Computed values

Formula  Symmetry  Functional  Atomic volume [Å³/atom]
tetragonal CuAg3Al8  P4/mmm, tetragonal  r2SCAN+rVV10  16